Calculated properties

[LDA on r2SCAN+rVV10 geometries] unsupported (101) nanosheet comprising 5 cationic layers of t-ZrO2 (P42/nmc), indexing cell 3.6 Å × 3.6 Å × 5.2 Å, HF uptake of 1 per 45 Å² per side (remark: not checked against measurements): surface energy (mean of both faces, relative to the crystal and free HF at 0 K) = 0.55 J/m², energy relative to the bulk monoclinic (P21/c) phase and free HF at 0 K = 209.5 meV per cation, energy of the crystal that it was cut from relative to the bulk monoclinic (P21/c) phase = 54.7 meV per cation, energy change from the bare film (per HF taken up, negative if favorable) = -2.456 eV
[PBEsol on r2SCAN+rVV10 geometries] freestanding anatase (I41/amd) TiO2 (001) slab with 5 cation layers, nothing adsorbed on either face (remark: not checked against measurements): surface energy (mean of both faces) = 1.10 J/m², magnitude of the difference between its faces' vacuum levels = 0.00 eV
[LDA on rescaled PBEsol geometries] Mo(411) slab [Im-3m], non-reconstructed, misoriented from the (211) plane (remark: not checked against measurements): surface energy = 3.58 J/m² [observed: Mo (Im-3m): mean surface energy 1.96 J/m² (at melting point)]
[HSE06 on r2SCAN+rVV10 geometries] a free-standing (100) film of 4 cation layers cut from body-centred tetragonal (P42/mnm) ZnO, indexed on a 5.5 × 5.5 × 3.3 Å cell, bare (remark: not checked against measurements): surface energy (mean of both faces) = 0.67 J/m², energy relative to the bulk wurtzite (P63mc) phase = 236.3 meV per cation, energy of the crystal that it was cut from relative to the bulk wurtzite (P63mc) phase = 48.9 meV per cation, magnitude of the difference between its faces' vacuum levels = 0.01 eV
[r2SCAN on r2SCAN+rVV10 geometries] substrate-free HfO2 film with a thickness of 4 cation layers, cut parallel to the (100) plane of the polar Pca21 crystal, polar along c, each face carrying 2 × 2 F in place of 2 O per 25 Å² (remark: not checked against measurements): surface energy (mean of both faces, relative to the crystal and free HF and H2O at 0 K) = -1.23 J/m², energy relative to the bulk monoclinic (P21/c) phase and free HF and H2O at 0 K = -424.2 meV per cation, energy of the crystal that it was cut from relative to the bulk monoclinic (P21/c) phase = 61.7 meV per cation, energy change from the bare film (per O replaced by 2 F, taking up HF and giving off H2O, negative if favorable) = -2.279 eV, magnitude of the difference between its faces' vacuum levels = 0.00 eV
[r2SCAN+rVV10 on rescaled PBEsol geometries] TiN(553) slab [Fm-3m], unreconstructed stepped surface with N-terminated (111) terraces, edge termination favoured by PBEsol at midpoint chemical potentials, minimum coordination number 3 (on N), N-deficient by 0.67 atoms per period vs. bulk and terraces (remark: not checked against measurements; a single point with large forces left, so relaxing it would change the energy): surface energy (chemical potentials midway between the pure elements' limits) = 3.33 J/m²
[PBEsol on r2SCAN+rVV10 geometries] a free-standing (010) film of 6 cation layers cut from monoclinic (P21/c) Hf0.5Zr0.5O2, Hf and Zr in alternate planes, with 1 × (3 O replaced by 2 N) on each face per 27 Å² cell (remark: not checked against measurements): surface energy (mean of both faces, relative to the crystal and free NH3 and H2O at 0 K) = 4.66 J/m², energy relative to the bulk monoclinic (P21/c) phase and free NH3 and H2O at 0 K = 1286.7 meV per cation, energy change from the bare film (per 3 O replaced by 2 N, taking up NH3 and giving off H2O, negative if favorable) = 5.406 eV, magnitude of the difference between its faces' vacuum levels = 1.91 eV
[rev-vdW-DF2] TiSi(111) slab [Pnma], outer planes as cut: Si/Ti/Si/Ti at depths of 0.0/0.6/0.8/1.0 Å, axes: 6.5 × 3.6 × 5.0 Å (remark: not checked against measurements): surface energy = 2.10 J/m²
[LDA on rescaled PBEsol geometries] Cu [Fm-3m], (335) surface, unreconstructed, vicinal to (111) (remark: not checked against measurements): surface energy = 1.99 J/m² [observed: Cu (Fm-3m): mean surface energy 1.65 J/m² (solid-vapour)]
[r2SCAN+rVV10//rev-vdW-DF2] ZrSi2(110) slab [Cmcm], outer planes as cut: Si/Zr/Zr/Si at depths of 0.0/0.5/1.3/1.8 Å, axes: 3.7 × 14.8 × 3.7 Å (remark: not checked against measurements): surface energy (at mid-range chemical potentials) = 2.35 J/m²
[r2SCAN+rVV10//rev-vdW-DF2] Al3V(102) slab [I4/mmm], axes: 3.8 × 3.8 × 8.3 Å (remark: not checked against measurements): surface energy = 2.23 J/m²